{"compound": "a-InGaZnO4 obtained at a quenching rate of 270 K ps⁻¹", "system": "O atom (bonded to 2 In and 1 Zn; 3.18 Å from the defect) at an O vacancy (charge 0; the missing O was bonded to 1 In and 2 Zn; nearest metals Zn at 1.4 Å, In at 1.7 Å, Zn at 1.8 Å, In at 3.2 Å and Zn at 3.5 Å)", "method": "HSE06 on r2SCAN geometries", "remark": "such values missed their lab check; a learned potential made the glass; the structure isn't a minimum in HSE06", "¹⁷O quadrupolar coupling constant C_Q [MHz]": 5.26}